adsorbed Al atom (Al_ad) on free-standing monolayer 1T-ZrS2 by rev-vdW-DF2 (remark: a further charge may be stable) -> most stable charge with Fermi level in mid gap 1 e
AlRu [Pm-3m], off-center O on the Ru site by DFT (r2SCAN) (remark: not checked against measurements) -> formation energy relative to that of O's most stable site (extreme Ru-rich limit, where a native defect costs no energy) 1.35 eV, formation energy relative to that of O's most stable site (extreme Al-rich limit, where a native defect costs no energy) 0.40 eV, formation energy relative to that of O's most stable site (chemical potentials midway between their two extremes) 0.88 eV
clean Si-Co-Si trilayer-terminated CoSi2(111), surface Co atom (bonded to 7 Si, and to Hf of the adsorbate; 0.6 Å below the adsorbate-free surface's top heavy atom; one of 3 alike) beside intact adsorbed Hf(NMe2)4, coverage 0.91 × 10¹⁴ cm⁻² by PBEsol ΔSCF on r²SCAN+rVV10 geometries (remark: its lab check passed, but had no case like this; its calibration, in a metal, may not carry over) -> core-level Co 2p3/2 binding energy (from the Fermi level, calibrated to one measured line) 778.43 eV
Ge in place of one Ni atom in the top plane of the ferromagnetic Ni(100) surface by RPBE on rescaled rev-vdW-DF2 geometries (remark: the same calculation in rev-vdW-DF2 missed its lab check on pure metals) -> substitution energy (Ge taken from solid Ge, Ni returned to ferromagnetic solid Ni) -1.48 eV, segregation energy (from the like site 5.2 Å deep, negative if this site is favored) -0.69 eV
ZrHfO4 [P-1], B substitutional on Hf, ordered alloy by hybrid DFT (HSE06) (remark: a further charge may be stable; not checked against measurements) -> highest stable charge 3 e, lowest stable charge -1 e
Ni31Si12 [P321] by r²SCAN+rVV10//rev-vdW-DF2 (remark: not checked against measurements) -> harmonic free energy of formation at 200 °C -0.483 eV/atom, harmonic free energy of formation at 300 °C -0.485 eV/atom, harmonic free energy of formation at 400 °C -0.487 eV/atom
InGaZnO4 in the amorphous phase, O atom (bonded to 2 In and 1 Ga; to 2 In, 1 Ga and 1 Zn without the defect; 2.52 Å from the defect) at an O vacancy holding one H (charge -1; as H on metal; the missing O was bonded to 2 Ga and 1 Zn; nearest metals In at 2.0 Å, In at 2.1 Å, In at 2.4 Å, Ga at 2.8 Å and Ga at 3.5 Å) by HSE06 on r²SCAN geometries (remark: such values missed their lab check; a learned potential made the glass; it may ionize in a larger cell; metals trap two of the electrons, and in HSE06 such forms are almost never as stable as charge +1) -> quadrupole coupling C_Q of ¹⁷O 5.72 MHz
reaction Al(acac)(CH3)2* → Al(CH3)2* + acac* on Mo(110), acac: acetylacetonate by r²SCAN+rVV10//rev-vdW-DF2 (remark: the same calculation in rev-vdW-DF2 missed its lab check) -> activation barrier from the adsorbed reactant 0.52 eV, energy of the transition state relative to the gas-phase reactant -2.88 eV
OH elimination from gaseous SiCl(OH)3⁺ yielding SiCl(OH)2⁺ by ωB97M-V//ωB97X-D3(BJ) (remark: not checked against measurements) -> dissociation energy at 0 K 1.84 eV
rock-salt SnP [Fm-3m], r2SCAN-relaxed structure by r²SCAN + Boltzmann transport with a constant relaxation time (remark: this method missed its lab check on Hall coefficients for a constant mean free path) -> ordinary weak-field Hall coefficient at 295 K (negative if electron-like) -1.92 ×10⁻¹⁰ m³/C
amorphous phase of In-Ga-Zn-O with 1:3:6 cation stoichiometry, Ga atom (bonded to 4 O at 1.85 to 1.90 Å), defect-free, melt-quenched sample 4 by r²SCAN with semicore states (remark: such values missed their lab check; a learned potential made the glass) -> quadrupole coupling C_Q of ⁷¹Ga 25.2 MHz
clean Ru(0001), MoCl5 adsorbed on a full inhibitor layer of trimethoxy(propyl)silane (bound by Si(nPr)(OMe)3 → SiC6H15O3* + ½ H2; 1.9 per nm²), 10 Pa gas pressure, 1.57 nm² cell by transition-state theory on rev-vdW-DF2//r²SCAN+rVV10 (remark: not checked against measurements; its electronic state is in doubt; the inhibitors move aside, over an unknown barrier; with estimated vibrations) -> log10 of the equilibrium fractional coverage by the intact molecule, ignoring reactions (400 °C) 0.0